Simulation summary

formula	symmetry	system	theory	result
AlCoZnO4	Imma	temperature: 300, mass of: Co, mass: 69.7	Boltzmann equation in the hybrid HSE06, with Co's mass set to 69.7	relative coherence contribution to the lattice thermal conductivity at 300 K (BTE, HSE06, mass of one element modified) 0.69 %; Γ_4ph/Γ_total of heat-carrying modes (300 K, BTE, HSE06, modified mass for one element) 2.8 %; 50% heat accumulation mean free path Λ50 at 300 K from the Boltzmann transport equation (HSE06, mass substitution on one element) 176.8 nm; a-axis lattice thermal conductivity at 300 K (BTE, HSE06, atomic mass of one element modified) 42.42 W m-1 K-1; κph,b (300 K, HSE06 BTE, modified mass for one atomic species) 48.98 W m-1 K-1; c-axis κL at 300 K (HSE06, phonon BTE, one element's mass modified) 42.93 W m-1 K-1
CaSeO3 (calcium selenite)	Pnma	-	HSE06	computed bandgap 5.6 eV
BeB2O4	I-4	-	r²SCAN	ρ 3.25 g/cm³; E_hull (compound itself excluded from the hull) 62 meV/atom; energy of cohesion 6.58 eV atom⁻¹
BiCsO3	P63/mmc	-	r2SCAN+rVV10	total magnetic moment per atom 0.0 μB per atom
InMgAc2	Fm-3m	-	PBEsol	ρ 7.47 g/cm³; E_hull (compound itself excluded from the hull) 29 meV/atom; density of states at the Fermi energy 0.93 per eV per atom
WMgYLiN4	Pna21	-	r²SCAN	mean atomic volume 14 Å^3/atom
Sr2LaMgIr	P4/mmm	-	r²SCAN	mean atomic volume 35 Å^3/atom
Tl3VO4 (thallium(I) orthovanadate)	Imm2	-	r2SCAN+rVV10	bulk modulus B 34 GPa
IrLuSe2S	Pnma	-	HSE06+D3	computed direct band gap 1.86 eV; ρ 9.97 g/cm³
SnGa4O8	C2/m	-	HSE06	κph(300 K) along a from HSE06 Boltzmann transport calculations 8.48 W m-1 K-1; HSE06-BTE κl ∥ b at 300 K 19.51 W m-1 K-1; component of the lattice thermal conductivity tensor along c at 300 K (DFT-HSE06, BTE) 11.37 W m-1 K-1; thermal-conductivity-weighted median phonon mean free path at 300 K from HSE06 BTE calculations 51.8 nm; direction-averaged LTC in the isotopically pure limit at 300 K (phonon BTE at the HSE06 level) 13.35 W m-1 K-1; four-phonon scattering fraction for heat-carrying phonons at 300 K (BTE, HSE06) 5.0 %
KGeNbO5	P-1	-	HSE06	computed bandgap 4.8 eV
Au3Zn2CuSi2Te8	P-4	-	strained cells' levels (r2SCAN, without spin-orbit coupling)	DP constant for holes 2.4 eV
Rb3Mo2N5	R-3c	-	HSE06	mean atomic volume 20 Å^3/atom
Ir2V2Ge9	Imm2	-	HSE06	mean atomic volume 20 Å^3/atom
ordered Hg0.4Cd0.4Zn0.2Te	I-4m2	-	r2SCAN+rVV10	computed bandgap 0.5 eV
baddeleyite-type niobium(V) oxynitride	-	-	r²SCAN	formation energy -2.0 eV atom⁻¹
OF8S	P1	-	HSE06+D3	mean atomic volume 15 Å^3/atom
Cu2SiTe3	Cmc21	temperature: 600, bands: hse06, carriers: holes, doping: 19	AMSET without the carriers' screening of phonons (r2SCAN's bands fitted to HSE06's, with spin-orbit coupling)	p-type Seebeck coefficient S (10¹⁹ cm⁻³, 600 K, AMSET) 343 μV K⁻¹; maximum p-type power factor at 600 K from AMSET 37.7 μW/(cm K²); maximum p-type power factor along the best axis at 600 K from AMSET 45.6 μW/(cm K²); thermoelectric power factor (PF) anisotropy ratio, best/worst axis, with hole doping optimized for the best axis (AMSET, T = 600 K) 2.0; maximum p-type thermoelectric figure of merit at 600 K (assumed κL) 1.19
Co3Mn2VGe3	Amm2	-	r²SCAN	ρ 7.82 g/cm³; E_hull (compound itself excluded from the hull) 34 meV/atom; energy of cohesion 4.36 eV atom⁻¹; density of states at the Fermi energy 0.26 per eV per atom
Sc4BS3(100) surface	I4/mmm	-	r²SCAN	specific surface energy 0.8 J m-2
AlTi2B2N2	R-3m	-	r²SCAN	total magnetic moment per atom 0.0 μB per atom
Au3Ac3As4	I-43d	-	r²SCAN	ρ 10.17 g/cm³; E_hull (compound itself excluded from the hull) 61 meV/atom; energy of cohesion 4.26 eV atom⁻¹
β-pyrochlore Os2RbO6	-	-	PBEsol	total magnetic moment per atom 0.0 μB per atom
LaY3Rh3PtSbTe3	Amm2	temperature: 600, bands: hse06, carriers: holes, doping: 19	AMSET without the carriers' screening of phonons (r2SCAN's bands fitted to HSE06's, with spin-orbit coupling)	μh (AMSET, 600 K) 258 cm2/V·s; second-best-axis μp at 600 K computed with AMSET 252 cm2/V·s; relative contribution of polar optical phonons to hole scattering in the pure crystal at 600 K 98 %; hole POP scattering rate at 600 K (undoped crystal) 26.1 per ps; AMSET carrier mobility at a p-type doping level of 10¹⁹ cm⁻³ and T = 600 K 185 cm2/V·s; AMSET electrical conductivity at 600 K for a hole concentration of 10¹⁹ cm⁻³ 297 S/cm
CsAlC2N4	I-42d	-	r²SCAN	formation energy -0.6 eV atom⁻¹
Al4V2O11	P321	-	HSE06	computed direct band gap 4.63 eV
PtSeS	R3m	-	vdW-DF-cx	ρ 8.11 g/cm³; E_hull (compound itself excluded from the hull) 41 meV/atom
ScAu2LuSe2S2(110) surface	Pmc21	-	r²SCAN	specific surface energy 0.5 J m-2
Nb2BaO4	Pmmn	-	r2SCAN+rVV10	bulk modulus B 156 GPa
Al3BS6	P21/c	-	HSE06	computed bandgap 3.8 eV
In2Ta2CS2(001) surface	R-3m	-	r2SCAN+rVV10	specific surface energy 0.4 J m-2
Ca5In2P6	Pbam	-	r²SCAN	ρ 3.36 g/cm³; energy of cohesion 3.82 eV atom⁻¹